Calculated properties

clean AlN(10-10) slab, band of the antisymmetric Al-N stretch of N bonded to three Al and Si (mixed with the skeletal bend at Al bonded to four N; the higher in wavenumber of 2 such; 2 modes per cell) at the reacting site after the step SiMe3(NMe2) → SiMe3* + NMe2*, 0.9 nm² per periodic cell by rev-vdW-DF2 (remark: the product may have lower forms) => mean length of the stretching bonds 1.935 Å
amorphous SiO2 surface model (OH coverage = 4.1 nm⁻²), band of the Hf-O stretch of O bonded to C and Hf (mixed with the O-C stretch of CH3 bonded to O; one mode per cell) at the reacting site after the step O-H* + O-Hf(OMe)3* → (O)2Hf(OMe)2* + MeOH (earlier: Hf(OMe)4 monomer binds at O-H and loses OMe as MeOH), 1.5 nm² per periodic cell by rev-vdW-DF2 (remark: one small patch, and a learned potential made the glass; the product may have lower forms) => mean length of the stretching bonds 1.908 Å
Mo(110) (clean), band of the symmetric Mo-C stretch of CH bonded to two C and two Mo (mixed with the Mo-C stretch of CH bonded to two C and Mo; skeletal bend at CH bonded to two C and two Mo; one mode per cell) at the reacting site before the step C5H5* → C5H4* + H* (earlier: Cp is adsorbed alone), 1.1 nm² per periodic cell by rev-vdW-DF2 => mean length of the stretching bonds 2.370 Å
aminated monoclinic HfO2(001), with 3.8 bridging NH2 and 3.8 bridging OH per nm², band of the antisymmetric C-H stretch of CH3 bonded to Si (6 modes per cell) at the reacting site after the step N-H* + SiMe3(NMe2) → N-SiMe3* + HNMe2, 1.1 nm² cell by r2SCAN+rVV10 (remark: the product may have lower forms) => mean length of the stretching bonds 1.095 Å, Cartesian force constant between the bond's two atoms (along the bond) 29.9 eV/Å²
pristine Ge(100) in the p(2×2) asymmetric-dimer structure, band of the symmetric C-H stretch of CH3 bonded to Si (3 modes per cell) at the reacting site after the step SiMe3(NMe2) → SiMe3* + NMe2*, 1.3 nm² per periodic cell by PBEsol (remark: the product may have lower forms) => mean length of the stretching bonds 1.104 Å
β-Si3N4(0001) with 6.0 NH2 and 6.0 NH per nm², band of the symmetric N-H stretch of weakly hydrogen-bonded NH2 bonded to Hf and Si (one mode per cell) at the reacting site after the step N-H* + HfCl4 → N-HfCl3* + HCl, 1.5 nm² cell by rev-vdW-DF2 (remark: the product may have lower forms) => mean length of the stretching bonds 1.024 Å
Ru(0001), with a quarter layer of O in hcp hollows (2×2), band of the antisymmetric C-H stretch of CH3 bonded to N (the higher in wavenumber of 2 such; 9 modes per cell) at the reacting site after the step Ti(NMe2)4 → Ti(NMe2)3* + NMe2*, 1.0 nm² cell by r2SCAN+rVV10 (remark: the product may have lower forms) => mean length of the stretching bonds 1.095 Å, Cartesian force constant between the bond's two atoms (along the bond) 29.1 eV/Å²
amorphous InGaZnO4 with 6.9 OH per nm², band of the Ga-O stretch of OH bonded to Ga and In (one mode per cell) at the reacting site before the step O-GaMe2* + H2O → O-GaMe(OH)* + CH4 (earlier: GaMe3 binds at O-H and loses Me as CH4), 1.2 nm² cell by PBEsol (remark: one small patch, and a learned potential made the glass) => mean length of the stretching bonds 1.899 Å
bare Rh(111), band of the symmetric Hf-Cl stretch of Cl bonded to Hf and Rh (one mode per cell) at the reacting site after the step HfCl4 → HfCl3* + Cl*, 1.0 nm² cell by rev-vdW-DF2 (remark: the product may have lower forms) => mean length of the stretching bonds 2.410 Å
OH/H-terminated Si(100)-(2×1) (one of each per dimer, all OH on the same side of the dimer row), band of the Hf-O stretch of O bonded to Hf and Si (mixed with the motion of the slab's own bonds; Si-O stretch of O bonded to Hf and Si; one mode per cell) at the reacting site after the step O-H* + Hf(NEtMe)4 → O-Hf(NEtMe)3* + HNEtMe, 1.2 nm² per periodic cell by r2SCAN+rVV10 (remark: the product may have lower forms) => mean length of the stretching bonds 1.961 Å, Cartesian force constant between the bond's two atoms (along the bond) 19.3 eV/Å², share of the named motion in the band 52 %
Ir(111) (clean), band of the Ir-F stretch of F bonded to Ir and Mo (2 modes per cell) at the reacting site after the step MoF6 → MoF5* + F*, 1.0 nm² per periodic cell by rev-vdW-DF2 (remark: the product may have lower forms) => mean length of the stretching bonds 2.127 Å
adsorbate-free hexagonal La2O3(0001), band of the Si-O stretch of O bonded to three La and Si (mixed with the rock of CH3 bonded to Si; skeletal bend at La bonded to six O; the lower in wavenumber of 2 such; one mode per cell) at the reacting site after the step SiMe3(NMe2) → SiMe3* + NMe2*, 1.2 nm² per periodic cell by PBEsol (remark: the product may have lower forms) => mean length of the stretching bonds 1.664 Å
α-Al2O3(0001) (hydroxylated, bridging OH: 15.3 nm⁻²), band of the O-H stretch of OH bonded to two Al (the higher in wavenumber of 2 such; 2 modes per cell) at the reacting site before the step O-H* + RuCp2 → O-Ru(C5H5)* + CpH, 1.4 nm² per periodic cell by r2SCAN+rVV10 => mean length of the stretching bonds 0.957 Å, Cartesian force constant between the bond's two atoms (along the bond) 51.1 eV/Å²
Si0.5Ge0.5(100), with OH on each dimer's Si and H on its Ge, on alternate sides of the row, band of the Si-O stretch of O bonded to Hf and Si (mixed with the symmetric N-C stretch of CH3 bonded to N; Hf-O stretch of O bonded to Hf and Si; one mode per cell) at the reacting site after the step O-H* + Hf(NMe2)4 → O-Hf(NMe2)3* + HNMe2, 1.2 nm² cell by r2SCAN+rVV10 (remark: one random arrangement of the alloy; the product may have lower forms) => mean length of the stretching bonds 1.617 Å, Cartesian force constant between the bond's two atoms (along the bond) 27.8 eV/Å², share of the named motion in the band 56 %
ZrO2(-111) (monoclinic, clean surface), band of the Hf-Cl stretch of Cl bonded to Hf (one mode per cell) at the reacting site after the step HfCl4 → HfCl3* + Cl*, 1.3 nm² per periodic cell by r2SCAN+rVV10 (remark: the product may have lower forms) => mean length of the stretching bonds 2.319 Å, Cartesian force constant between the bond's two atoms (along the bond) 15.6 eV/Å²
adsorbate-free Si0.75Ge0.25(001)-2×1, band of the symmetric P-H stretch of PH2 bonded to Si (one mode per cell) at the reacting site after the step PH3(g) → PH2* + H* (at the two atoms of one dimer (bare Si and bare Si)), 2.4 nm² per periodic cell by r2SCAN+rVV10 (remark: the product may have lower forms) => mean length of the stretching bonds 1.425 Å, Cartesian force constant between the bond's two atoms (along the bond) 19.4 eV/Å²